With r²SCAN, we obtain for cleavage on the (110) plane of CuPd (space group Pm-3m) (separated between two adjacent mixed Cu–Pd layers, originally 2.11 Å apart) a rigid separation energy (at a rigid opening of 0.15 Å) of 0.111 J/m², a rigid separation energy (at a rigid opening of 0.3 Å) of 0.371 J/m², a rigid separation energy (at a rigid opening of 0.45 Å) of 0.700 J/m², a rigid separation energy (at a rigid opening of 0.5 Å) of 0.816 J/m², a rigid separation energy (at a rigid opening of 0.6 Å) of 1.047 J/m² and a rigid separation energy (at a rigid opening of 0.8 Å) of 1.491 J/m².
Calculations on cleavage on the (110) plane of RuTi (space group Pm-3m) (separated between two adjacent mixed Ru–Ti layers, originally 2.17 Å apart) with r²SCAN yield a rigid separation energy (at a rigid opening of 1.4 Å) of 3.999 J/m², a rigid separation energy (at a rigid opening of 1.9 Å) of 4.883 J/m², a rigid separation energy (at a rigid opening of 2.6 Å) of 5.505 J/m², a rigid separation energy (at a rigid opening of 3.6 Å) of 5.801 J/m² and a rigid separation energy (rigidly separated, far apart) of 5.888 J/m².
Calculations on cleavage on the (01-12) plane of TiSi2 (space group P6222) (C40 structure, cut between atomic planes 0.44 Å apart, with 1 Si per cell outermost on one side and 2 Si per cell on the other) with r²SCAN (remark: r2SCAN probably overstates the clean faces' magnetism) yield a rigid separation energy (at a rigid opening of 1.4 Å) of 3.335 J/m², a rigid separation energy (at a rigid opening of 1.9 Å) of 3.929 J/m², a rigid separation energy (at a rigid opening of 2.6 Å) of 4.289 J/m², a rigid separation energy (at a rigid opening of 3.6 Å) of 4.485 J/m² and a rigid separation energy (rigidly separated, far apart) of 4.591 J/m².
With GGA-PBEsol, we obtain for cleavage through a sheet of Sn on Fe sites in the (100) plane of iron (Fe) (space group Im-3m) (tin sheet concentration 3.22/nm², equivalent to 1 in every 4 primitive planar cells, neutral supercell, split at an interlayer distance of 1.39 Å) a rigid separation energy (at a rigid opening of 0.25 Å) of 0.335 J/m², a rigid separation energy (at a rigid opening of 0.45 Å) of 0.910 J/m², a rigid separation energy (at a rigid opening of 0.59 Å) of 1.376 J/m², a rigid separation energy (at a rigid opening of 0.65 Å) of 1.579 J/m², a rigid separation energy (at a rigid opening of 0.9 Å) of 2.364 J/m² and a rigid separation energy (at a rigid opening of 1.4 Å) of 3.498 J/m².
With r²SCAN, we obtain for cleavage through a sheet of Mg on Ir sites in the (111) plane of iridium (Ir) (space group Fm-3m) (magnesium sheet concentration 3.91/nm², equivalent to 1 in every 4 primitive planar cells, neutral supercell, split at an interlayer distance of 2.22 Å) a rigid separation energy (at a rigid opening of 0.25 Å) of 0.518 J/m², a rigid separation energy (at a rigid opening of 0.45 Å) of 1.289 J/m², a rigid separation energy (at a rigid opening of 0.65 Å) of 2.080 J/m², a rigid separation energy (at a rigid opening of 0.9 Å) of 2.938 J/m², a rigid separation energy (at a rigid opening of 1.4 Å) of 4.074 J/m² and a rigid separation energy (at a rigid opening of 2.2 Å) of 4.812 J/m².
With r²SCAN, we obtain for cleavage on the (01-12) plane of silicon dioxide (SiO2) (space group P3121) (α-quartz-type, split at a 0.23 Å interlayer spacing, exposing O on one half and Si on the other) (remark: may depend on the slab's thickness; the indices depend on the axes' setting, which may be turned 180° about c from the usual one) a rigid separation energy (rigidly separated, far apart) of 6.950 J/m².